Calculated properties

Crystal, Space group, Case, Functional, Result
orthorhombic TaTi3Si2Ge2, No. 25, "neutral tantalum-on-germanium antisite defect (Ta_{Ge}) (site 1 of 2), 32-atom supercell", r2SCAN+SOC, density of states within about 0.4 eV of the Fermi level 0.592 states/eV per atom
D019 Fe3Ga, -, "scandium-for-gallium substitution (Sc_{Ga}), 1 of 6 replaced", HSE12, density of states within about 0.4 eV of the Fermi level 0.328 states/eV per atom; spin polarisation near the Fermi level -26.70 %; net spin moment of the cell 53.5 μB; largest spin moment on one atom 3.212 μB